According to MACE-MPA-0 (machine-learned potential), MgNi₂B₂ in I4/mmm has an elastic constant C44 of 87.99 GPa, a Poisson's ratio (Hill average) of 0.280, a longitudinal speed of sound in a polycrystal of 7.224 km/s, a transverse speed of sound in a polycrystal of 3.991 km/s and an elastic Debye temperature of 617.7 K.
At the PET-OMat-S (machine-learned potential) level, Zr₄LiZn₃ in P4/mmm shows an elastic constant C44 of 57.25 GPa, a Poisson's ratio (Hill average) of 0.329, a longitudinal speed of sound in a polycrystal of 4.511 km/s, a transverse speed of sound in a polycrystal of 2.278 km/s and an elastic Debye temperature of 286.7 K.
At the MACE-MPA-0 (machine-learned potential) level, AlGeO₃ in P3̄1m shows an elastic constant C44 of 47.47 GPa, a Poisson's ratio (Hill average) of 0.289, a longitudinal speed of sound in a polycrystal of 7.637 km/s, a transverse speed of sound in a polycrystal of 4.162 km/s and an elastic Debye temperature of 600.7 K.
At the MACE-MPA-0 (machine-learned potential) level, magnesium hafnate in R3̄ shows an elastic constant C44 of 65.53 GPa, a highest zone-centre vibration of the computed cell of 633.3 cm⁻¹, a Poisson's ratio (Hill average) of 0.281, a longitudinal speed of sound in a polycrystal of 5.850 km/s, a transverse speed of sound in a polycrystal of 3.230 km/s and an elastic Debye temperature of 470.5 K.